{"compound": "antipolar orthorhombic (Pbca) Hf0.25Zr0.75O2 with La on 6.25% of the cation sites and compensating vacancies on 1.56% of the O sites", "system": "stress-free, one quasi-random Zr23Hf7La2O63 cell", "method": "GGA-PBEsol", "remark": "not checked against measurements", "theoretical band gap (counting any defect levels) [eV]": 3.58}
{"compound": "aluminum- and silicon-doped Pca2_1 HfO2 with the two dopants on 12.5% and 6.25% of the cation sites respectively and 3.12% of the O sites vacant for charge compensation", "system": "zero stress, single Hf26Al4Si2O62 SQS, lowest-energy unconstrained switching path found, 32 f.u. reversed", "method": "HSE06 on r2SCAN+rVV10 geometries", "remark": "the saddle is unconfirmed", "theoretical band gap (at the transition state) [eV]": 5.22}
{"compound": "SnS2-supported PtSSe layer (S-Pt-Se bottom to top) in AbC AbC registry", "system": "stacking written from the bottom layer up, anion sites capitalized, lattice mismatch fully accommodated by strain", "method": "rev-vdW-DF2 with spin-orbit coupling", "remark": "not checked against measurements", "theoretical band gap [eV]": 0.60}
{"compound": "perovskite SrHfO3 with 1 La for Sr and 1 Na for Sr in 8 formula units", "system": "lowest arrangement found, stress-free, space group Pm", "method": "DD-PBE0 on r2SCAN+rVV10 geometries", "remark": "not checked against measurements", "theoretical band gap [eV]": 6.45}